Computed values

r2SCAN meta-GGA predicts that YPtSn (Pnma) has a calculated density of 10.21 g/cm^3, a signed distance to the hull of all other phases (positive above) of 12 meV atom⁻¹, an atomization energy per atom of 5.52 eV per atom and a density of states at the Fermi energy of 0.42 per eV per atom.